DFT results

Crystal  Method  W-H distance (new bond in the first product) [Å]  W-H Mayer bond order (new bond in the first product)  Hirshfeld charge on the W in the first product [e]  Si-Br distance (new bond in the second product) [Å]  Si-Br Mayer bond order (new bond in the second product)  Hirshfeld charge on the Si in the second product [e]
gas-phase ligand-exchange reaction WHBr4 + SiH4 → WH2Br3 + SiH3Br  ωB97X-D3(BJ)  1.66  0.92  0.35  2.21  1.13  0.31